First-principles data

* tetragonal Ti4MnRu3 (1 1 2) (No. 123): r²SCAN vacuum work function 3.95 eV
* TbNi4Si (Cmmm), (201) surface, no spin: r²SCAN vacuum work function 4.21 eV